[r²SCAN] non-crystalline In-Zn oxide of metal composition In:Zn = 1:2, O atom (neighbours Zn at 1.93 Å (which has 4 O), Zn at 2.00 Å (3 O), In at 2.15 Å (5 O), Zn at 2.45 Å (6 O); 2.92 Å from the defect) at interstitial H (charge -1; as H on metal; nearest metals Zn at 1.6 Å, Zn at 1.8 Å, Zn at 2.5 Å, In at 2.9 Å and Zn at 3.3 Å) (remark: not checked against measurements; a learned potential made the glass; usually not the lowest form at this charge; without the cell's charged background, about 0.2 eV higher per unit of positive charge; with the core hole its sign may differ): initial-state O 1s core-level shift (CLS) from the mean O binding energy in the defect-free film = -0.18 eV, initial-state O 1s core-level shift (CLS) from the same atom's binding energy in the pristine structure = 0.32 eV
[r²SCAN] amorphous In-Ga-Zn oxide (In:Ga:Zn = 2:3:1), O atom (bonded to 2 Ga and 2 Zn; 3.91 Å from the defect) at an O vacancy holding one H (charge -1; as H on metal; the missing O was bonded to 2 In and 2 Ga; nearest metals Ga at 1.8 Å, In at 2.4 Å, Ga at 2.5 Å, In at 3.1 Å and In at 3.3 Å) (remark: not checked against measurements; a learned potential made the glass; it may ionize in a larger cell; metals trap two of the electrons, and in HSE06 such forms are almost never as stable as charge +1; without the cell's charged background, about 0.2 eV higher per unit of positive charge; with the core hole its sign may differ): initial-state O 1s core-level shift (CLS) from the mean O binding energy in the defect-free film = 0.69 eV, initial-state O 1s core-level shift (CLS) from the same atom's binding energy in the pristine structure = 0.05 eV
[r²SCAN] amorphous In-Ga-Zn oxide (In:Ga:Zn = 1:4:1), O atom (neighbours Ga at 1.80 Å (which has 4 O), Ga at 2.00 Å (5 O), In at 2.15 Å (6 O); 3.67 Å from the defect) at an O vacancy holding one H (charge -1; as H on metal; the missing O was bonded to 1 In, 2 Ga and 1 Zn; nearest metals Ga at 1.7 Å, Zn at 2.1 Å, In at 2.3 Å, Ga at 2.6 Å and Ga at 3.4 Å) (remark: not checked against measurements; a learned potential made the glass; metals trap two of the electrons, and in HSE06 such forms are almost never as stable as charge +1; includes a lasting rearrangement of the glass; without the cell's charged background, about 0.2 eV higher per unit of positive charge; with the core hole its sign may differ): initial-state O 1s core-level shift (CLS) from the mean O binding energy in the defect-free film = -0.49 eV, initial-state O 1s core-level shift (CLS) from the same atom's binding energy in the pristine structure = -0.64 eV
[r²SCAN] amorphous InGaZnO4 of low density (5.24 g/cm³), O atom (bonded to 1 In, 1 Ga and 1 Zn; to 1 In, 1 Ga and 2 Zn without the defect; 2.93 Å from the defect) at an O vacancy with one H 2.8 Å away (charge -1; as H on metal; the missing O was bonded to 2 Ga and 2 Zn; the metals nearest to the vacant site are Ga at 1.5 Å, Ga at 1.6 Å, Zn at 2.5 Å, Zn at 2.8 Å and Ga at 3.6 Å) (remark: not checked against measurements; a learned potential made the glass; metals trap two of the electrons, and in HSE06 such forms are almost never as stable as charge +1; without the cell's charged background, about 0.2 eV higher per unit of positive charge; with the core hole its sign may differ): initial-state O 1s core-level shift (CLS) from the mean O binding energy in the defect-free film = -0.52 eV, initial-state O 1s core-level shift (CLS) from the same atom's binding energy in the pristine structure = -0.42 eV
[r²SCAN] amorphous oxide with a metal composition of In:Ga:Zn = 1:2:1, O atom (bonded to 1 In, 1 Ga and 2 Zn; 3.30 Å from the defect) at an O vacancy (charge 0; the missing O was bonded to 1 In, 1 Ga and 1 Zn; nearest metals Ga at 1.7 Å, Zn at 1.7 Å, In at 2.9 Å, Ga at 3.1 Å and Ga at 3.2 Å) (remark: not checked against measurements; a learned potential made the glass; includes a lasting rearrangement of the glass; with the core hole its sign may differ): initial-state O 1s core-level shift (CLS) from the mean O binding energy in the defect-free film = 0.19 eV, initial-state O 1s core-level shift (CLS) from the same atom's binding energy in the pristine structure = 0.06 eV
[r²SCAN] amorphous oxide with a metal composition of In:Ga:Zn = 3:2:1, O atom (bonded to 3 In and 1 Ga; 2.80 Å from the defect) at an O vacancy holding one H (charge +1; as H on metal; the missing O was bonded to 2 In and 2 Ga; nearest metals Ga at 1.8 Å, Ga at 2.1 Å, In at 2.5 Å, In at 2.6 Å and In at 3.6 Å) (remark: not checked against measurements; a learned potential made the glass; without the cell's charged background, about 0.2 eV higher per unit of positive charge; with the core hole its sign may differ): initial-state O 1s core-level shift (CLS) from the mean O binding energy in the defect-free film = -0.03 eV, initial-state O 1s core-level shift (CLS) from the same atom's binding energy in the pristine structure = 0.17 eV
[r²SCAN] amorphous oxide with a metal composition of In:Ga:Zn = 1:3:6, O atom (bonded to 1 Ga and 2 Zn; 2.13 Å from the defect) at an O vacancy (charge +2; the missing O was bonded to 2 Ga and 2 Zn; nearest metals Zn at 2.1 Å, Ga at 2.5 Å, Zn at 2.5 Å, Ga at 3.3 Å and Ga at 3.3 Å) (remark: not checked against measurements; a learned potential made the glass; includes a lasting rearrangement of the glass; without the cell's charged background, about 0.2 eV higher per unit of positive charge; with the core hole its sign may differ): initial-state O 1s core-level shift (CLS) from the mean O binding energy in the defect-free film = -0.04 eV, initial-state O 1s core-level shift (CLS) from the same atom's binding energy in the pristine structure = 0.36 eV
[r²SCAN] non-crystalline Ga-Zn oxide of metal composition Ga:Zn = 1:5, O atom (bonded to 1 Ga and 3 Zn; 2.81 Å from the defect) at an O vacancy holding one H (charge +1; as H on metal; the missing O was bonded to 1 Ga and 2 Zn; nearest metals Ga at 1.7 Å, Zn at 1.9 Å, Zn at 2.1 Å, Ga at 3.2 Å and Zn at 3.2 Å) (remark: not checked against measurements; a learned potential made the glass; without the cell's charged background, about 0.2 eV higher per unit of positive charge; with the core hole its sign may differ): initial-state O 1s core-level shift (CLS) from the mean O binding energy in the defect-free film = 0.44 eV, initial-state O 1s core-level shift (CLS) from the same atom's binding energy in the pristine structure = 0.17 eV
[r²SCAN] amorphous In-Zn oxide (In:Zn = 5:1), O atom (bonded to 4 In; 3.11 Å from the defect) at interstitial H (charge +1; as a hydroxyl; nearest metals In at 2.6 Å, In at 2.7 Å, In at 2.8 Å, In at 2.9 Å and In at 3.1 Å) (remark: not checked against measurements; a learned potential made the glass; without the cell's charged background, about 0.2 eV higher per unit of positive charge; with the core hole its sign may differ): initial-state O 1s core-level shift (CLS) from the mean O binding energy in the defect-free film = 0.12 eV, initial-state O 1s core-level shift (CLS) from the same atom's binding energy in the pristine structure = 0.04 eV
[r²SCAN] non-crystalline Ga-Zn oxide of metal composition Ga:Zn = 1:2, O atom (bonded to 1 Ga and 3 Zn; to 1 Ga and 2 Zn without the defect; 3.73 Å from the defect) at interstitial H (charge +1; as a hydroxyl; nearest metals Zn at 2.4 Å, Zn at 2.4 Å, Zn at 2.4 Å, Ga at 2.6 Å and Zn at 2.8 Å) (remark: not checked against measurements; a learned potential made the glass; includes a lasting rearrangement of the glass; without the cell's charged background, about 0.2 eV higher per unit of positive charge; with the core hole its sign may differ): initial-state O 1s core-level shift (CLS) from the mean O binding energy in the defect-free film = -0.04 eV, initial-state O 1s core-level shift (CLS) from the same atom's binding energy in the pristine structure = 0.92 eV
[r²SCAN] non-crystalline Ga-Zn oxide of metal composition Ga:Zn = 2:1, O atom (bonded to 1 Ga and 2 Zn; to 2 Ga and 2 Zn without the defect; 3.27 Å from the defect) at an O vacancy (charge 0; the missing O was bonded to 3 Ga; nearest metals Ga at 1.3 Å, Ga at 1.8 Å, Ga at 2.9 Å, Zn at 3.4 Å and Ga at 3.5 Å) (remark: not checked against measurements; a learned potential made the glass; includes a lasting rearrangement of the glass; with the core hole its sign may differ): initial-state O 1s core-level shift (CLS) from the mean O binding energy in the defect-free film = -0.48 eV, initial-state O 1s core-level shift (CLS) from the same atom's binding energy in the pristine structure = -0.33 eV
[r²SCAN] non-crystalline In-Zn oxide of metal composition In:Zn = 2:1, O atom (bonded to 3 In and 1 Zn; 3.65 Å from the defect) (the lower in shift of 2 such) at interstitial H (charge -1; as a hydroxyl; nearest metals Zn at 2.5 Å, In at 2.5 Å, Zn at 2.5 Å, In at 2.9 Å and Zn at 3.1 Å) (remark: not checked against measurements; a learned potential made the glass; it may ionize in a larger cell; metals trap two of the electrons, and in HSE06 such forms are almost never as stable as charge +1; without the cell's charged background, about 0.2 eV higher per unit of positive charge; with the core hole its sign may differ): initial-state O 1s core-level shift (CLS) from the mean O binding energy in the defect-free film = 0.09 eV, initial-state O 1s core-level shift (CLS) from the same atom's binding energy in the pristine structure = 0.01 eV
[r²SCAN] non-crystalline In-Ga oxide of metal composition In:Ga = 1:5, O atom (bonded to 3 Ga; 3.43 Å from the defect) at interstitial H (charge -1; as a hydroxyl; nearest metals Ga at 2.6 Å, In at 2.7 Å, Ga at 2.8 Å, Ga at 3.1 Å and Ga at 3.2 Å) (remark: not checked against measurements; a learned potential made the glass; metals trap two of the electrons, and in HSE06 such forms are almost never as stable as charge +1; includes a lasting rearrangement of the glass; without the cell's charged background, about 0.2 eV higher per unit of positive charge; with the core hole its sign may differ): initial-state O 1s core-level shift (CLS) from the mean O binding energy in the defect-free film = 0.36 eV, initial-state O 1s core-level shift (CLS) from the same atom's binding energy in the pristine structure = 0.08 eV
[r²SCAN] non-crystalline Ga-Zn oxide of metal composition Ga:Zn = 1:1, O atom (bonded to 2 Ga and 1 Zn; to 2 Ga and 2 Zn without the defect; 2.68 Å from the defect) at interstitial H (charge +1; as a hydroxyl; nearest metals Zn at 2.3 Å, Zn at 2.4 Å, Zn at 2.4 Å, Zn at 2.6 Å and Ga at 3.6 Å) (remark: not checked against measurements; a learned potential made the glass; without the cell's charged background, about 0.2 eV higher per unit of positive charge; with the core hole its sign may differ): initial-state O 1s core-level shift (CLS) from the mean O binding energy in the defect-free film = -0.04 eV, initial-state O 1s core-level shift (CLS) from the same atom's binding energy in the pristine structure = -0.24 eV
[r²SCAN] non-crystalline In-Ga oxide of metal composition In:Ga = 2:1, O atom (bonded to 4 In; 3.70 Å from the defect) at interstitial H (charge +1; as a hydroxyl; nearest metals Ga at 2.2 Å, Ga at 2.5 Å, In at 2.7 Å, In at 2.8 Å and Ga at 2.8 Å) (remark: not checked against measurements; a learned potential made the glass; without the cell's charged background, about 0.2 eV higher per unit of positive charge; with the core hole its sign may differ): initial-state O 1s core-level shift (CLS) from the mean O binding energy in the defect-free film = 0.17 eV, initial-state O 1s core-level shift (CLS) from the same atom's binding energy in the pristine structure = -0.03 eV
[r²SCAN] amorphous oxide with a metal composition of In:Ga:Zn = 4:1:1, O atom (bonded to 3 In and 1 Zn; 3.18 Å from the defect) at interstitial H (charge -1; as a hydroxyl; nearest metals In at 2.6 Å, In at 2.7 Å, In at 2.7 Å, In at 3.0 Å and In at 3.1 Å) (remark: not checked against measurements; a learned potential made the glass; it may ionize in a larger cell; metals trap two of the electrons, and in HSE06 such forms are almost never as stable as charge +1; without the cell's charged background, about 0.2 eV higher per unit of positive charge; with the core hole its sign may differ): initial-state O 1s core-level shift (CLS) from the mean O binding energy in the defect-free film = 0.10 eV, initial-state O 1s core-level shift (CLS) from the same atom's binding energy in the pristine structure = -0.47 eV
[r²SCAN] amorphous oxide with a metal composition of In:Ga:Zn = 5:1:3, O atom (bonded to 1 In and 2 Zn; 2.78 Å from the defect) at two interstitial H from a split H2 (charge 0; as one H on metal and a hydroxyl; the metals nearest to either H are Zn at 1.7 Å, Zn at 2.0 Å, In at 2.5 Å, In at 2.6 Å and In at 2.6 Å) (remark: not checked against measurements; a learned potential made the glass; with the core hole its sign may differ): initial-state O 1s core-level shift (CLS) from the mean O binding energy in the defect-free film = -0.04 eV, initial-state O 1s core-level shift (CLS) from the same atom's binding energy in the pristine structure = -0.05 eV
[r²SCAN] non-crystalline In-Ga oxide of metal composition In:Ga = 1:2, O atom (bonded to 1 In and 2 Ga; 3.28 Å from the defect) at an O vacancy holding one H (charge +1; as H on metal; the missing O was bonded to 3 Ga; nearest metals Ga at 1.9 Å, Ga at 2.3 Å, Ga at 2.7 Å, Ga at 2.9 Å and Ga at 2.9 Å) (remark: not checked against measurements; a learned potential made the glass; without the cell's charged background, about 0.2 eV higher per unit of positive charge; with the core hole its sign may differ): initial-state O 1s core-level shift (CLS) from the mean O binding energy in the defect-free film = -0.84 eV, initial-state O 1s core-level shift (CLS) from the same atom's binding energy in the pristine structure = -0.01 eV
[r²SCAN] non-crystalline In-Ga oxide of metal composition In:Ga = 3:1, O atom (bonded to 3 In; 3.99 Å from the defect) at an O vacancy (charge +2; the missing O was bonded to 3 In and 1 Ga; nearest metals In at 2.2 Å, Ga at 2.2 Å, In at 2.3 Å, In at 2.5 Å and In at 3.3 Å) (remark: not checked against measurements; a learned potential made the glass; the structure isn't a minimum in HSE06; without the cell's charged background, about 0.2 eV higher per unit of positive charge; with the core hole its sign may differ): initial-state O 1s core-level shift (CLS) from the mean O binding energy in the defect-free film = -0.44 eV, initial-state O 1s core-level shift (CLS) from the same atom's binding energy in the pristine structure = -0.12 eV
[r²SCAN] amorphous oxide with a metal composition of In:Ga:Zn = 1:1:4, O atom (bonded to 1 Ga and 3 Zn; 2.79 Å from the defect) at an O vacancy (charge +2; the missing O was bonded to 1 Ga and 3 Zn; nearest metals Ga at 1.8 Å, Zn at 2.0 Å, Zn at 2.3 Å, Zn at 2.5 Å and Ga at 2.9 Å) (remark: not checked against measurements; a learned potential made the glass; without the cell's charged background, about 0.2 eV higher per unit of positive charge; with the core hole its sign may differ): initial-state O 1s core-level shift (CLS) from the mean O binding energy in the defect-free film = 0.58 eV, initial-state O 1s core-level shift (CLS) from the same atom's binding energy in the pristine structure = 0.44 eV
[r²SCAN] amorphous Ga-Zn oxide (Ga:Zn = 5:1), O atom (bonded to 2 Ga and 1 Zn; 3.25 Å from the defect) at interstitial H (charge -1; as a hydroxyl; nearest metals Ga at 2.3 Å, Ga at 2.5 Å, Ga at 2.6 Å, Zn at 2.7 Å and Ga at 2.9 Å) (remark: not checked against measurements; a learned potential made the glass; metals trap two of the electrons; without the cell's charged background, about 0.2 eV higher per unit of positive charge; with the core hole its sign may differ): initial-state O 1s core-level shift (CLS) from the mean O binding energy in the defect-free film = -0.46 eV, initial-state O 1s core-level shift (CLS) from the same atom's binding energy in the pristine structure = -0.21 eV
[r²SCAN] amorphous oxide with a metal composition of In:Ga:Zn = 2:1:2, O atom (bonded to 1 In, 1 Ga and 2 Zn; 3.77 Å from the defect) at interstitial H (charge -1; as a hydroxyl; nearest metals In at 2.6 Å, In at 2.6 Å, Zn at 2.8 Å, In at 2.9 Å and Zn at 3.1 Å) (remark: not checked against measurements; a learned potential made the glass; it may ionize in a larger cell; metals trap two of the electrons, and in HSE06 such forms are almost never as stable as charge +1; without the cell's charged background, about 0.2 eV higher per unit of positive charge; with the core hole its sign may differ): initial-state O 1s core-level shift (CLS) from the mean O binding energy in the defect-free film = 0.41 eV, initial-state O 1s core-level shift (CLS) from the same atom's binding energy in the pristine structure = -0.07 eV
[r²SCAN] amorphous oxide with a metal composition of In:Ga:Zn = 3:1:1, O atom (bonded to 1 In and 2 Ga; 2.55 Å from the defect) at an O vacancy with one H 3.6 Å away (charge -1; as H on metal; the missing O was bonded to 3 In; the metals nearest to the vacant site are Ga at 1.7 Å, In at 1.7 Å, In at 2.3 Å, In at 3.1 Å and In at 3.1 Å) (remark: not checked against measurements; a learned potential made the glass; it may ionize in a larger cell; metals trap two of the electrons, and in HSE06 such forms are almost never as stable as charge +1; without the cell's charged background, about 0.2 eV higher per unit of positive charge; with the core hole its sign may differ): initial-state O 1s core-level shift (CLS) from the mean O binding energy in the defect-free film = -0.53 eV, initial-state O 1s core-level shift (CLS) from the same atom's binding energy in the pristine structure = -0.22 eV
[r²SCAN] amorphous oxide with a metal composition of In:Ga:Zn = 1:1:2, O atom (of a hydroxyl; neighbours Zn at 1.98 Å (which has 4 O), In at 2.27 Å (5 O), In at 2.31 Å (5 O); H at 0.988 Å; 0.99 Å from the defect) at two interstitial H from a split H2 (charge 0; as one H on metal and a hydroxyl; the metals nearest to either H are Zn at 1.6 Å, Zn at 2.5 Å, In at 2.6 Å, In at 2.6 Å and In at 2.8 Å) (remark: not checked against measurements; a learned potential made the glass; with the core hole its sign may differ): initial-state O 1s core-level shift (CLS) from the mean O binding energy in the defect-free film = 0.56 eV, initial-state O 1s core-level shift (CLS) from the same atom's binding energy in the pristine structure = 1.42 eV
[r²SCAN] amorphous oxide with a metal composition of In:Ga:Zn = 2:1:3, O atom (bonded to 2 Ga and 1 Zn; 3.23 Å from the defect) at interstitial H (charge +1; as a hydroxyl; nearest metals Ga at 2.4 Å, Zn at 2.6 Å, Zn at 2.7 Å, In at 2.7 Å and Ga at 3.0 Å) (remark: not checked against measurements; a learned potential made the glass; without the cell's charged background, about 0.2 eV higher per unit of positive charge; with the core hole its sign may differ): initial-state O 1s core-level shift (CLS) from the mean O binding energy in the defect-free film = -0.40 eV, initial-state O 1s core-level shift (CLS) from the same atom's binding energy in the pristine structure = -0.14 eV
[r²SCAN] Ga2O3 in the amorphous state, O atom (bonded to 3 Ga; 2.84 Å from the defect) at interstitial H (charge -1; as H on metal; nearest metals Ga at 1.5 Å, Ga at 2.6 Å, Ga at 3.4 Å, Ga at 3.4 Å and Ga at 3.5 Å) (remark: not checked against measurements; a learned potential made the glass; usually not the lowest form at this charge; without the cell's charged background, about 0.2 eV higher per unit of positive charge; with the core hole its sign may differ): initial-state O 1s core-level shift (CLS) from the mean O binding energy in the defect-free film = -0.72 eV, initial-state O 1s core-level shift (CLS) from the same atom's binding energy in the pristine structure = -0.33 eV
[r²SCAN] non-crystalline In-Zn oxide of metal composition In:Zn = 1:5, O atom (bonded to 2 In and 2 Zn; 2.47 Å from the defect) at an O vacancy holding two H (charge 0; as two H on metals; the missing O was bonded to 2 In and 2 Zn; nearest metals Zn at 1.9 Å, In at 2.2 Å, In at 2.5 Å, Zn at 2.7 Å and Zn at 3.6 Å) (remark: not checked against measurements; a learned potential made the glass; with the core hole its sign may differ): initial-state O 1s core-level shift (CLS) from the mean O binding energy in the defect-free film = -0.12 eV, initial-state O 1s core-level shift (CLS) from the same atom's binding energy in the pristine structure = 0.06 eV
[r²SCAN] amorphous In-Ga-Zn oxide (In:Ga:Zn = 10:1:1), O atom (bonded to 3 In and 1 Zn; 3.32 Å from the defect) at an O vacancy holding two H (charge +2; as one H on metal and a hydroxyl; the missing O was bonded to 2 Ga and 1 Zn; nearest metals Ga at 1.8 Å, Zn at 1.9 Å, Ga at 2.8 Å, Ga at 3.2 Å and In at 3.5 Å) (remark: not checked against measurements; a learned potential made the glass; without the cell's charged background, about 0.2 eV higher per unit of positive charge; with the core hole its sign may differ): initial-state O 1s core-level shift (CLS) from the mean O binding energy in the defect-free film = 0.08 eV, initial-state O 1s core-level shift (CLS) from the same atom's binding energy in the pristine structure = -0.02 eV
[r²SCAN] non-crystalline In-Zn oxide of metal composition In:Zn = 1:1, O atom (bonded to 3 In and 1 Zn; 3.75 Å from the defect) at interstitial H (charge -1; as a hydroxyl; nearest metals Zn at 2.5 Å, Zn at 2.5 Å, In at 2.6 Å, In at 2.9 Å and In at 3.1 Å) (remark: not checked against measurements; a learned potential made the glass; it may ionize in a larger cell; metals trap two of the electrons, and in HSE06 such forms are almost never as stable as charge +1; includes a lasting rearrangement of the glass; without the cell's charged background, about 0.2 eV higher per unit of positive charge; with the core hole its sign may differ): initial-state O 1s core-level shift (CLS) from the mean O binding energy in the defect-free film = 0.10 eV, initial-state O 1s core-level shift (CLS) from the same atom's binding energy in the pristine structure = 0.17 eV
[r²SCAN] amorphous oxide with a metal composition of In:Ga:Zn = 1:3:2, O atom (bonded to 1 In, 1 Ga and 2 Zn; 2.83 Å from the defect) at an O vacancy (charge +2; the missing O was bonded to 2 In and 1 Ga; nearest metals In at 2.2 Å, Ga at 2.8 Å, In at 3.0 Å, Zn at 3.2 Å and Ga at 3.3 Å) (remark: not checked against measurements; a learned potential made the glass; without the cell's charged background, about 0.2 eV higher per unit of positive charge; with the core hole its sign may differ): initial-state O 1s core-level shift (CLS) from the mean O binding energy in the defect-free film = 0.91 eV, initial-state O 1s core-level shift (CLS) from the same atom's binding energy in the pristine structure = 0.44 eV
[r²SCAN] non-crystalline In-Ga oxide of metal composition In:Ga = 1:1, O atom (bonded to 2 In and 2 Ga; 3.53 Å from the defect) at an O vacancy holding one H (charge +1; as H on metal; the missing O was bonded to 2 In and 2 Ga; nearest metals Ga at 2.1 Å, In at 2.2 Å, Ga at 2.4 Å, In at 2.9 Å and In at 3.4 Å) (remark: not checked against measurements; a learned potential made the glass; the structure isn't a minimum in HSE06; without the cell's charged background, about 0.2 eV higher per unit of positive charge; with the core hole its sign may differ): initial-state O 1s core-level shift (CLS) from the mean O binding energy in the defect-free film = 0.56 eV, initial-state O 1s core-level shift (CLS) from the same atom's binding energy in the pristine structure = 0.12 eV